formula; case; theory; remark; electron donation from the defect to the bottom electrode (BE) atoms by Bader partitioning; electron donation from the defect to the top electrode (TE) atoms by Bader partitioning; Bader partial charge of the migrated O [e]; depth of the moved O beyond the electrode's first metal plane [Å]
short-circuited metal-ferroelectric-metal capacitor with (001)-oriented Pca21 HfO2 and NiSi2(110) electrodes; 8 cation planes thick, fluorite-type NiSi2 strained to fit the film, abrupt single-domain model, polarization counted from cubic fluorite, polarized from bottom to top, with one O moved from the film's outermost layer into the electrode at the bottom interface, one per 79 Å², neutral cell; r²SCAN+rVV10; not checked against measurements; 0.14; -0.29; -1.62; 2.44